According to RPBE on r²SCAN geometries, dissolved Au in RuAl (space group Pm-3m) (rich limits set by the pure elements or spontaneous vacancies, ignoring other compounds) (remark: the same calculation in r2SCAN missed its lab check; this route is in doubt) has a Ru-rich equilibrium activation enthalpy of diffusion via V_Ru, with its most stable site as the zero of energy of 3.69 eV, an activation energy for Al-vacancy-mediated diffusion at equilibrium under Ru-rich conditions, referenced to the most stable site of 6.46 eV, an activation energy for Ru-vacancy-mediated diffusion at equilibrium under Al-rich conditions, referenced to the most stable site of 2.43 eV and an Al-rich equilibrium activation enthalpy of diffusion via V_Al, with its most stable site as the zero of energy of 10.26 eV.